Calculated properties

We ran harmonic transition-state theory on r²SCAN+rVV10//rev-vdW-DF2 on the reaction Hf(N(CH3)2)3(NH3)(Cp)* → Hf(HN(CH3)2)(N(CH3)2)2(NH2)(Cp)* on Hf/N-terminated HfN(100) (remark: the same calculation in rev-vdW-DF2 missed its lab check on barriers; a much lower path may exist) and found that its log10(k_1/s⁻¹), forward step, T = 200 °C is -5.3, its log10(k_1/s⁻¹), forward step, T = 300 °C is -2.1, its log10(k_1/s⁻¹), forward step, T = 400 °C is 0.2 and its log₁₀ of the backward rate constant k_b (s⁻¹) at 300 °C is -9.8.
When a surface Co atom (bonded to 9 Co, and to Cl of the adsorbate; level with the adsorbate-free surface's top heavy atom; one of 3 alike) beside the adsorbed product of the step WCl5 → WCl4* + Cl* on adsorbate-free Co(0001) (at a coverage of 1.19/nm²) is calculated with RPBE ΔSCF on r²SCAN+rVV10 geometries (remark: its lab check passed, but had no case like this; the program warned about the relaxation's electronic state; the product may have lower forms; about the mean of a spin-split line), the Co 2p3/2 chemical shift referenced to the substrate's own Co 2p3/2 line is -0.23 eV.
We ran HSE06 ΔSCF on r²SCAN+rVV10 geometries on a Cl atom (in Cl2Zr; bonded to Zr) of the adsorbed product of the step O-H* + O-ZrCl3* → (O)2ZrCl2* + HCl (earlier: ZrCl4 binds at O-H and loses Cl as HCl) on amorphous InGaZnO4 with 6.9 OH per nm² (coverage 0.86 per nm²) (remark: not checked against measurements; one small patch, and a learned potential made the glass; the surface is metastable, as it has a lower form; the product may have lower forms) and found that its Cl 2p3/2 binding energy shift relative to Cl bonded to Zr in gas-phase ZrCl4 is -3.34 eV.
When the Hf-Hf pair (Hf(Si)–Hf(Si)) in β-trisilicon tetranitride (most stable configuration of each charge state) is calculated with r2SCAN (remark: not checked against measurements), the (0/-) defect level above the top of the valence band is 3.51 eV, the d(E_T − E_V)/dp, 0/-1 level is 11 meV/GPa and the pressure coefficient of the (0/-1) transition level relative to the conduction band, as depth below the CBM is 4 meV/GPa.
We ran optB86b-vdW on r²SCAN geometries on Ti incorporated on the Ir sublattice in iridium(IV) oxide (space group P4_2/mnm) (remark: not checked against measurements) and found that its solution energy of Ti relative to bulk Ti and bulk Ir is -6.44 eV.
When O-deficient, N-doped tetragonal Hf0.5Zr0.5O2 (P42/nmc) with 3.12% N on anion sites and 1.56% compensating vacancies on O sites (film constrained in plane to the (001) net of the polar phase, biaxially strained by -2%, own lowest-energy orientation, alloy modeled by one Hf16Zr16O61N2 SQS) is calculated with r²SCAN+rVV10, the cell volume normalised by the number of cation sites is 32.57 Å³ and the half the trace of the in-plane stress tensor (tensile positive) is -8.1 GPa.
We ran PBEsol on r²SCAN geometries on Rh incorporated on the Mo sublattice in moly disilicide (space group I4/mmm) (remark: not checked against measurements; may not be converged with the cell's size) and found that its solution energy of Rh relative to bulk Rh and bulk Mo is 1.04 eV.
We ran HSE06 on Au incorporated on the Hf sublattice in hafnium zirconate (space group Pc) (total magnetization (μB): 1 for q = 0, 0 for q = -1) and found that its offset ΔQ of the potential energy curve minima for charge states 0 and -1 is 3.21 amu^½ Å and its max. atomic displacement, 0/-1 is 0.41 Å.
When gaseous Mo(EtCp)2 (name: bis(ethylcyclopentadienyl)molybdenum) is calculated with binary-encounter-Bethe (BEB) theory on G0W0 levels//ωB97X-D3(BJ) (remark: not checked against measurements), the total ionization cross section at an incident electron energy of 50 eV is 42.9 Å², the total ionization cross section at an incident electron energy of 70 eV is 44.4 Å², the total ionization cross section at an incident electron energy of 100 eV is 42.6 Å², the total ionization cross section at an incident electron energy of 200 eV is 33.2 Å², the total ionization cross section at an incident electron energy of 500 eV is 19.2 Å² and the total ionization cross section at an incident electron energy of 1000 eV is 11.6 Å².
When a coherent, periodic (110) multilayer of perovskite-phase SrTiO3 and SrZrO3 (2:2 layering, zero stress, Pc, pc axes labelled a ≤ b, monodomain at 0 K, strain held fixed) is calculated with r²SCAN+rVV10 with PBEsol's Born charges and ε∞ (remark: this method missed its lab check; the cell is polar, so this may be a frozen ferroelectric's response; omits the quantum motion that keeps real SrTiO3 non-polar), the static relative permittivity ε_r (lowest principal value) is 29.8, the intermediate principal static relative permittivity is 61.0 and the maximum static dielectric eigenvalue ε_max is 71.6.
When the vacancy-Ca pair (V(Al)–Ca(Al)) in aluminium nitride (total magnetization (μB): 2 for q = +2, 1 for q = +1) is calculated with DD-r²SCAN + one-dimensional multiphonon theory with HSE06 coupling (remark: the same atoms are lower as another defect; such values missed their lab check badly, and real capture can be far faster), the direct multiphonon hole capture cross-section at 300 K, charge state +1 is 1.6e-18 cm².
We ran LDA on r²SCAN+rVV10 geometries on (001)-oriented polar orthorhombic HfO2 (space group Pca2_1) between short-circuited titanium-terminated TiB2(0001) electrodes (8 cation layers thick, AlB2-type TiB2 strained to match the film, abrupt interfaces, single domain, polarization referenced to cubic fluorite) (remark: the same calculation in r2SCAN+rVV10 missed its lab check; includes any change in the interface's bonding) and found that its electron barrier change ΔΦ_n upon polarization switching (away from the electrode minus toward it) is 0.29 eV.
When a surface O atom (bonded to 3 In, and to In of the adsorbate; 0.4 Å below the adsorbate-free surface's top heavy atom) beside the adsorbed product of the step O-InMe2* + H2O → O-InMe(OH)* + CH4 (earlier: InMe3 binds at O-H and loses Me as CH4) on hydroxylated bixbyite In2O3(111) surface with 3.4 bridging OH groups per nm² (at a coverage of 0.56/nm²) is calculated with r²SCAN on r²SCAN+rVV10 geometries (remark: the product may have lower forms), the ground-state partial charge on O from Bader analysis is -1.28 e and the Bader charge of O with the core hole (hole charge included) is -0.81 e.
We ran PBEsol on the band of the rock of CH3 bonded to N (the 2nd highest in wavenumber of 4 such; one mode per cell) at the reacting site before the step NMe2* + H* → HNMe2 (earlier: HNMe2 dissociates at a bond to H) on bare Mo(110) (1.1 nm² cell) (remark: such values missed their lab check in r2SCAN+rVV10) and found that its band position (harmonic approximation) is 1072 cm-1.
When Cu incorporated on the La sublattice in hexagonal lanthanum sesquioxide (space group P-3m1) is calculated with r²SCAN with HSE06 band edges (remark: a charge may not be stable; a lower state may be missing; a further charge may be stable; this method missed its lab check), the lower limit of the stable charge states is -4 e.
We ran r²SCAN+rVV10//rev-vdW-DF2 on the reaction Ru(CH3C(CH2)CHC(CH2)CH2)(dmpd)* → Ru(dmpd)* + CH3C(CH2)CHC(CH2)CH2* on Ru(10-15) (dmpd: 2,4-dimethylpentadienyl) (remark: this method puts whole depositions too far uphill) and found that its energy of reaction with all species adsorbed separately is -0.96 eV.
When near-interface V_P, fully strained (pseudomorphic) In0.5Ga0.5P on GaAs(001) (3.5 Å into the In0.5Ga0.5P from interface 1, at a site bonded to 2 Ga + 2 In, Fermi level at the VBM of GaAs, against black P) is calculated with HSE06 (remark: one site in one model; not checked against measurements), the defect formation energy in charge state +1 is 2.16 eV, the defect formation energy in charge state 0 is 2.99 eV and the defect formation energy in charge state -1 is 3.84 eV.
When the Sc-Mn pair (Sc(Ga)–Mn(Ga)) in gallium mononitride (charge +1, spin 3/2, about Cs symmetry, nucleus: Mn with 4 N at 1.85 to 1.96 Å, part of the defect and with the most spin) is calculated with PBEsol on HSE06 geometries (remark: transition-metal guests' couplings missed their lab check; the orbital term is left out, and may be large), the isotropic part of the manganese-55 hyperfine interaction is -85.5 MHz and the ⁵⁵Mn anisotropic hyperfine coupling b (A∥ = a + 2b) is 26.4 MHz.
We ran r2SCAN on substitutional Cl on the O site in amorphous In-Zn-O (In:Zn = 2:1) (4-fold O site, pre-defect In–O distances 2.07/2.15/2.23/2.52 Å) (remark: a learned potential made the glass; not checked against measurements; one site in one model; includes a lasting rearrangement of the glass) and found that its Fermi level, counted upwards from the conduction band minimum, at which the ion takes two electrons and parts into a neutral O vacancy and a distant ion (charge +1) is 0.90 eV.
We ran LAK on r²SCAN geometries on an H atom (of a hydroxyl; nearest O at 0.980 and 1.80 Å; its O has Ga at 1.87 Å (which has 5 O), Ga at 1.98 Å (5 O)) at interstitial H (charge +1; as a hydroxyl; nearest metals Ga at 2.4 Å, Zn at 2.5 Å, Ga at 2.6 Å, Ga at 3.0 Å and Ga at 3.1 Å) in a-GaZnO (Ga:Zn = 2:1) (remark: such values missed their lab check, which had only other elements; a learned potential made the glass) and found that its ²H quadrupole coupling constant C_Q is 0.242 MHz and its EFG asymmetry parameter η is 0.10.
We ran r²SCAN+rVV10 on the band of the O-H stretch of hydrogen-bonded OH bonded to Si (the 3rd highest in wavenumber of 3 such; one mode per cell) at the reacting site after the step O-SiMe3* + Sn(NMe2)4 → O-Sn(NMe2)3* + SiMe3(NMe2) (earlier: SiMe3(NMe2) binds at O-H and loses NMe2 as HNMe2) on SiO2(101) (α-cristobalite, 4.9 single silanols/nm²) (slab model with a cell area of 1.6 nm²) (remark: the product may have lower forms) and found that its avg. bond length (stretching bonds) is 1.004 Å, its longitudinal Cartesian force constant between the bonded atoms is 30.9 eV/Å² and its hydrogen-bonding distance r(H···N) is 1.70 Å.
We ran ωB97X-D3(BJ) on the transition state for conversion of SiH(CH3)2(NH2) and NH3 into SiH(CH3)(NH2)2 and CH4 by homogeneous vapor-phase protonolysis (singlet-state reaction) and found that its absolute value of the imaginary frequency is 1199 cm-1, its silicon–hydrogen interatomic distance for the additional bond joining the reactants is 1.96 Å, its Si-H MBO (additional reactant–reactant bond) is 0.12 and its Hirshfeld charge of the first reactant fragment is -0.20 e.
When a single W adatom on Ta(110) with Mn in a quarter of its top layer is calculated with transition-state theory on RPBE with PBEsol's prefactor (remark: not checked against measurements; the clean slab's structure differs between functionals; the added element's arrangement is assumed), the per-path rate constant for hopping in the lowest-barrier direction at 25 °C is 4.7e-14 s⁻¹, the per-path rate constant for hopping in the lowest-barrier direction at 100 °C is 7.2e-09 s⁻¹, the per-path rate constant for hopping in the lowest-barrier direction at 250 °C is 0.0059 s⁻¹ and the per-path rate constant for hopping in the lowest-barrier direction at 400 °C is 11 s⁻¹.
We ran r2SCAN on an H atom (neighbours Ga at 1.63 Å (which has 4 O), Zn at 1.72 Å (4 O); nearest O at 2.42 and 2.45 Å) at an O vacancy holding two H (charge 0; as two H on metals; the missing O was bonded to 2 In, 1 Ga and 1 Zn; nearest metals Zn at 2.1 Å, Ga at 2.1 Å, In at 2.2 Å, In at 2.3 Å and In at 3.4 Å) in amorphous 5:1:3 indium-gallium-zinc oxide (remark: such values missed their lab check, which had only other elements; a learned potential made the glass) and found that its ²H quadrupole coupling constant C_Q is 0.075 MHz and its EFG asymmetry parameter η is 0.27.